Task: estimate the r²SCAN result for In6N5P (P3m1) ((0001) plane strained biaxially by +1.6%, remaining dimensions unchanged).
Answer: density of states within about 0.4 eV of the Fermi level 0.055 states/eV per atom, energy relative to the unstrained cell 6.958 meV/atom and mean in-plane stress, positive in tension 4.131 GPa

Q: What does GGA-PBEsol give for Li4NbCu3O8 (C2/m) (+4.5% biaxial strain parallel to (001)) (remark: doubtful)?
A: The density of states within about 0.4 eV of the Fermi level is 0.313 states/eV per atom, the largest spin moment on one atom is 0.729 μB and the energy relative to the unstrained cell is 24.65 meV/atom.

Q: What does GGA-PBE give for InB5N6 (P3m1)?
A: The density of states within about 0.4 eV of the Fermi level is 0.144 states/eV per atom.

Task: estimate the rVV10 result for WCoSi (Pnma) (remark: doubtful: the average over energy may be far from the value at the Fermi level itself, and can even change the other way).
Answer: density of states within about 0.4 eV of the Fermi level 0.723 states/eV per atom

Task: estimate the vdW-DF-cx result for Pt2SSe3 (P2/m).
Answer: density of states within about 0.4 eV of the Fermi level 0.207 states/eV per atom and energy relative to the P21/m order 2.381 meV/atom

Q: What does r²SCAN give for Pd4Au3Ag2Sn3 (P-3m1) (+1.2% biaxial strain in the (11-20) plane)?
A: The density of states within about 0.4 eV of the Fermi level is 0.380 states/eV per atom, the energy relative to the unstrained cell is 1.751 meV/atom and the mean in-plane stress, positive in tension is 1.318 GPa.

Task: estimate the r²SCAN result for Os2P3C (Pmn2_1) (under 8 GPa).
Answer: density of states within about 0.4 eV of the Fermi level 0.288 states/eV per atom

Q: What does LDA give for Mg2VO4 (Fd-3m) (ferromagnetic (001) sheets with alternating magnetization) (remark: doubtful: the average over energy may be far from the value at the Fermi level itself, and can even change the other way)?
A: The density of states within about 0.4 eV of the Fermi level is 0.383 states/eV per atom.

Task: estimate the AM05 result for Ga6N5As (Cm).
Answer: density of states within about 0.4 eV of the Fermi level 0.042 states/eV per atom

Task: estimate the GGA-PBEsol result for CaZrC4 (P2/m) (P-1 order with 67% unlike pairs).
Answer: density of states within about 0.4 eV of the Fermi level 0.257 states/eV per atom and energy relative to the C2/m order 92.98 meV/atom

Q: What does optB88-vdW give for TaPtSe4 (C2/c) (-0.75% uniaxial strain along [010]) (remark: doubtful)?
A: The density of states within about 0.4 eV of the Fermi level is 0.503 states/eV per atom.

Task: estimate the LDA result for V3WS8 (Imm2) (keeping the Mo3WS8 lattice).
Answer: density of states within about 0.4 eV of the Fermi level 0.568 states/eV per atom, spin polarisation near the Fermi level -6.69 % and largest spin moment on one atom 0.496 μB

Task: estimate the rSCAN result for NbPBr (P-6m2).
Answer: density of states within about 0.4 eV of the Fermi level 0.643 states/eV per atom

Q: What does LAK give for TiNbSi4 (Pmma) (-3% biaxial strain in the (001) plane)?
A: The density of states within about 0.4 eV of the Fermi level is 0.316 states/eV per atom.

Task: estimate the GGA-PBE result for LiAgC12 (P6/mmm).
Answer: density of states within about 0.4 eV of the Fermi level 0.183 states/eV per atom, elastic constant C11 604.1 GPa, elastic constant C12 99.12 GPa, elastic constant C13 -0.58 GPa, elastic constant C33 4.32 GPa and elastic constant C44 -0.09 GPa

Q: What does PBE+D3(BJ) give for WMo2ReSe8 (P-6m2) (+2% biaxial strain parallel to (0001)) (remark: doubtful: the average over energy may be far from the value at the Fermi level itself, and can even change the other way)?
A: The density of states within about 0.4 eV of the Fermi level is 0.265 states/eV per atom.